Simulation summary

LiSb3O4I2 (Amm2) was studied in r²SCAN+D4, where its hole mass (harmonic mean over directions) equals 0.667 m_e.
orthorhombic AsGa2In3P4 (No. 44) was studied in GGA-PBEsol, where its hole mass (harmonic mean over directions) equals 0.123 m_e, its shear modulus (Hill average) equals 36.48 GPa, its Young's modulus (Hill average) equals 93.29 GPa, its Poisson's ratio (Hill average) equals 0.279 and its Vickers hardness (empirical estimate) equals 5.509 GPa.
monoclinic Cl4CsIn2Tl (No. 10) was studied in MS2 (remark: doubtful), where its hole mass (harmonic mean over directions) equals 1.574 m_e.
Within TASK, Cs2SrCaI2Br4 (I4/mmm) (remark: doubtful) is found to have a hole mass (harmonic mean over directions) of 1.603 m_e.
Within GGA-PBEsol, orthorhombic Li2NbO6Ta (No. 44) is found to have a hole mass (harmonic mean over directions) of 1.653 m_e.
Within HSE, CsScCdCl6 (P312) (remark: doubtful) is found to have a hole mass (harmonic mean over directions) of 7.803 m_e.
tetragonal BeOsSi (No. 107) was studied in LDA, where its hole mass (harmonic mean over directions) equals 0.310 m_e.
Within LDA, orthorhombic Ag2Cs4NbSe8Ta (No. 22) is found to have a hole mass (harmonic mean over directions) of 1.307 m_e.
Within GGA-PBEsol, Rb2TeBr5Cl (I4) is found to have a hole mass (harmonic mean over directions) of 1.346 m_e, a highest zone-centre vibration of the computed cell of 242.4 cm⁻¹ and an energy of mixing from Rb2TeBr6 and Rb2TeCl6 in the I4/m structure of 3.041 meV/atom.
Within r²SCAN+D3(BJ)-ATM, orthorhombic Br4O4Sc3V (No. 42) is found to have a hole mass (harmonic mean over directions) of 4.293 m_e, a largest spin moment on one atom of 1.644 μB and an energy of mixing from ScOBr and VOBr in the Pmmn structure of 8.869 meV/atom.
Within GGA-PBEsol, tetragonal CsKNa2S2 (No. 99) is found to have a hole mass (harmonic mean over directions) of 1.290 m_e, a shear modulus (Hill average) of 10.62 GPa, a Young's modulus (Hill average) of 27.75 GPa, an elastic constant C11 of 44.48 GPa and an elastic constant C12 of 7.87 GPa.
monoclinic Ga3InP2Sb2 (No. 5) was studied in GGA-PBEsol, where its hole mass (harmonic mean over directions) equals 0.086 m_e, its shear modulus (Hill average) equals 35.90 GPa, its Young's modulus (Hill average) equals 90.35 GPa, its highest zone-centre vibration of the computed cell equals 349.3 cm⁻¹, its energy of mixing from In2PSb and Ga2PSb in the I-42d structure equals 9.271 meV/atom and its Poisson's ratio (Hill average) equals 0.258.
Within TM, orthorhombic In2LuN4Sc (No. 65) (remark: doubtful: the gap is so narrow that the bands may be inverted) is found to have a hole mass (harmonic mean over directions) of 0.511 m_e.
triclinic B2CdO3S3Zr (No. 1) was studied in r²SCAN (remark: doubtful), where its hole mass (harmonic mean over directions) equals 1.917 m_e.
triclinic AlOPSe2Te (No. 1) was studied in LDA, where its hole mass (harmonic mean over directions) equals 0.988 m_e.
GaSc4InN6 (P3m1) was studied in TASK, where its hole mass (harmonic mean over directions) equals 0.557 m_e.
Within GGA-PBEsol, triclinic Al3As2GaPSb (No. 1) is found to have a hole mass (harmonic mean over directions) of 0.208 m_e, a shear modulus (Hill average) of 38.41 GPa, a Young's modulus (Hill average) of 97.23 GPa, a highest zone-centre vibration of the computed cell of 395.0 cm⁻¹, an energy of mixing from Ga4PAs2Sb and Al4PAs2Sb in the I-4 structure of 2.875 meV/atom and a Poisson's ratio (Hill average) of 0.266.
monoclinic CrO4Zn (No. 13) was studied in EV93, where its hole mass (harmonic mean over directions) equals 1.241 m_e.
trigonal HgS8Zn7 (No. 156) was studied in r²SCAN, where its hole mass (harmonic mean over directions) equals 0.618 m_e.
Within GGA-PBEsol, monoclinic Br2ClI3Rb2Zr (No. 8) (remark: doubtful) is found to have a hole mass (harmonic mean over directions) of 0.933 m_e.
Within GLLB-SC, tetragonal MgSe2Zn (No. 122) is found to have a hole mass (harmonic mean over directions) of 0.448 m_e.
rhombohedral Br4RaSr (No. 166) was studied in r²SCAN, where its hole mass (harmonic mean over directions) equals 1.118 m_e.
orthorhombic FHLa2SeTe (No. 44) was studied in LDA (remark: doubtful), where its hole mass (harmonic mean over directions) equals 0.694 m_e.
monoclinic GaIn3SSe3 (No. 8) was studied in PBEsol+D3(BJ), where its hole mass (harmonic mean over directions) equals 0.185 m_e.
Within AK13, SrAl2Po4 (I422) is found to have a hole mass (harmonic mean over directions) of 0.318 m_e.
trigonal CdPbSSe (No. 156) was studied in GGA-PBEsol, where its hole mass (harmonic mean over directions) equals 0.949 m_e.
KCu3O2 (P2) was studied in N12 (remark: doubtful), where its hole mass (harmonic mean over directions) equals 2.374 m_e.
Within mBEEF, Ba2Ca2SbTe2Cl (I4/mmm) is found to have a hole mass (harmonic mean over directions) of 0.415 m_e.
tetragonal GeHfO4 (No. 113) was studied in WC, where its hole mass (harmonic mean over directions) equals 2.016 m_e.
monoclinic Cs2KSc3Te6 (No. 12) was studied in TASK, where its hole mass (harmonic mean over directions) equals 0.369 m_e.
Within LDA, cubic B3InN4 (No. 215) (remark: doubtful) is found to have a hole mass (harmonic mean over directions) of 1.000 m_e.
Ag2PbCdCl6 (R3) was studied in r²SCAN (remark: doubtful), where its hole mass (harmonic mean over directions) equals 1.657 m_e.